DFT results

When BiVAl2O6 in R3 is calculated with DFT (PBEsol), the ρ_calc is 6.599 g cm⁻³, the avg. NN distance r_NN is 1.941 Å, the unit-cell parameter a is 5.173 Å, the lattice parameter c is 13.35 Å and the mean distance d_avg of the 6 nearest atoms from the V site is 2.054 Å.
We ran PBE+D3(BJ) on 1T-nickel ditelluride in P-3m1 and found that its ρ_calc is 7.984 g cm⁻³, its avg. NN distance r_NN is 2.575 Å, its unit-cell parameter a is 3.837 Å, its lattice parameter c is 5.121 Å and its mean distance d_avg of the 6 nearest atoms from the Ni site is 2.575 Å. In the lab, it shows a density of 7.575 g/cm³ (melonite, X-ray density) and a = 3.842, c = 5.266 Å (melonite).
We ran DFT (PBE) on Ti2NbZrO8 in C222 and found that its ρ_calc is 4.384 g cm⁻³, its avg. NN distance r_NN is 1.995 Å, its unit-cell parameter a is 5.550 Å, its lattice constant b is 10.03 Å, its lattice parameter c is 5.548 Å and its mean distance d_avg of the 6 nearest atoms from the Nb site is 2.003 Å.
We ran DFT (PBE) on MoSb in P-6m2 and found that its ρ_calc is 9.038 g cm⁻³, its avg. NN distance r_NN is 2.742 Å, its unit-cell parameter a is 3.579 Å, its lattice parameter c is 3.606 Å and its mean distance d_avg of the 6 nearest atoms from the Sb site is 2.742 Å.
We ran DFT (PBEsol) on SrHF in F-43m and found that its ρ_calc is 3.717 g cm⁻³, its avg. NN distance r_NN is 2.499 Å, its unit-cell parameter a is 5.772 Å and its mean distance d_avg of the 8 nearest atoms from the Sr site is 2.499 Å.
When hcp scandium is calculated with DFT (PBE), the ρ_calc is 3.036 g cm⁻³, the avg. NN distance r_NN is 3.213 Å, the unit-cell parameter a is 3.318 Å, the lattice parameter c is 5.158 Å and the mean distance d_avg of the 12 nearest atoms from the Sc site is 3.265 Å. Measurements on Sc (P63/mmc) find a density of 2.99 g/cm³ (hexagonal, 298 K) and a = 3.308, c = 5.265 Å (hcp, 293 K).
When Pb2AlPt3I2 in Imm2 is calculated with rev-vdW-DF2, the ρ_calc is 10.09 g cm⁻³, the avg. NN distance r_NN is 2.776 Å, the unit-cell parameter a is 3.981 Å, the lattice constant b is 4.526 Å, the lattice parameter c is 23.40 Å and the avg. 1NN shell distance (Pt site) is 2.861 Å.
When Pb2OBr2 in Cmmm is calculated with DFT (PBE), the ρ_calc is 7.171 g cm⁻³, the avg. NN distance r_NN is 2.775 Å, the unit-cell parameter a is 5.329 Å, the lattice constant b is 14.48 Å, the lattice parameter c is 3.541 Å and the mean distance d_avg of the 2 nearest atoms from the Pb site is 2.449 Å.
When CsCl-type RuSi in Pm-3m (-3% uniaxial strain along [001]) is calculated with DFT (PBEsol), the ρ_calc is 8.808 g cm⁻³, the avg. NN distance r_NN is 2.511 Å, the minimum first-shell coordination distance d_min of Si is 2.511 Å, the largest Si–ligand distance in the first coordination shell is 2.511 Å and the ⟨ε_⊥⟩ is 0.693 %. Measurements on unstrained RuSi (β, B2, Pm-3m) find a density of 8.5 g/cm³.
We ran DFT (PBEsol) on ordered CdSe0.2Te0.8 in I4/mmm and found that its ρ_calc is 7.323 g cm⁻³, its avg. NN distance r_NN is 2.899 Å, its unit-cell parameter a is 4.186 Å, its lattice parameter c is 29.80 Å and its mean distance d_avg of the 6 nearest atoms from the Cd site is 2.968 Å.
We ran DFT (PBE) on SnC in Cm and found that its ρ_calc is 5.855 g cm⁻³, its avg. NN distance r_NN is 1.973 Å, its unit-cell parameter a is 11.68 Å, its lattice constant b is 2.812 Å, its lattice parameter c is 6.914 Å and its ∠(a, c) of the conventional cell is 101.6 °.
When Ag3Li3F5Br in P3m1 is calculated with DFT (PBEsol), the ρ_calc is 5.874 g cm⁻³, the avg. NN distance r_NN is 2.261 Å, the unit-cell parameter a is 3.085 Å, the lattice parameter c is 17.82 Å and the mean distance d_avg of the 6 nearest atoms from the F site is 2.242 Å.
When Pt2WTaTe8 in P2/m is calculated with DFT (PBEsol), the ρ_calc is 9.546 g cm⁻³, the avg. NN distance r_NN is 2.701 Å, the unit-cell parameter a is 5.794 Å, the lattice constant b is 7.598 Å, the lattice parameter c is 7.019 Å and the ∠(a, c) of the conventional cell is 91.66 °.
We ran r2SCAN meta-GGA on fluorite-type silica in Fm-3m and found that its ρ_calc is 4.290 g cm⁻³, its avg. NN distance r_NN is 1.962 Å, its unit-cell parameter a is 4.531 Å and its shortest interatomic distance involving Si is 1.962 Å. Experimentally, SiO2 (amorphous, fused quartz glass) has a density of 2.2 g/cm³ (293 K).
When PbAl2BaO6 in P4/mmm is calculated with r2SCAN meta-GGA, the ρ_calc is 7.360 g cm⁻³, the avg. NN distance r_NN is 2.045 Å, the unit-cell parameter a is 3.857 Å, the lattice parameter c is 7.500 Å and the mean distance d_avg of the 12 nearest atoms from the Pb site is 2.634 Å.
We ran r2SCAN meta-GGA on VSiC2 in P3m1 and found that its ρ_calc is 3.937 g cm⁻³, its avg. NN distance r_NN is 1.901 Å, its unit-cell parameter a is 3.110 Å, its lattice parameter c is 10.38 Å and its mean distance d_avg of the 4 nearest atoms from the V site is 1.943 Å.